Computed values

Calculations on the reaction Si-O + H2 → Si-H + H-O of one molecule with one Si-O bond in amorphous Si4O5N2 (at one 1.65 Å bond picked as typical, with the attacked Si bonded to 2 O and 2 N, and the leaving O to 2 Si at an angle of 139° to the bond) with transition-state theory on r2SCAN+rVV10 (remark: not checked against measurements; a learned potential made the glass; the highest of 2 saddles; no tunnelling or back reaction) yield a log10 of the prefactor in s⁻¹ (including the zero-point term, 900 °C) of 11.9.